LAK on r2SCAN geometries run on amorphous Ga-Zn mixed oxide with a molar Ga-to-Zn ratio of 1:5, O atom (bonded to 1 Ga and 3 Zn at 1.88 to 2.34 Å), quenched structure 4, no defects (remark: such values missed their lab check; a learned potential made the glass; the sign means little, as η is near 1) finished: quadrupole coupling C_Q of ¹⁷O = 3.10 MHz
LAK on r2SCAN geometries run on amorphous In-Zn mixed oxide with a molar In-to-Zn ratio of 1:3, O atom (bonded to 2 In and 2 Zn; 3.89 Å from the defect) at an O vacancy holding two H (charge +2; as one H on metal and a hydroxyl; the missing O was bonded to 3 In and 1 Zn; nearest metals Zn at 1.7 Å, In at 2.0 Å, In at 2.6 Å, In at 3.0 Å and In at 3.6 Å) (remark: such values missed their lab check; a learned potential made the glass) finished: quadrupole coupling C_Q of ¹⁷O = 1.75 MHz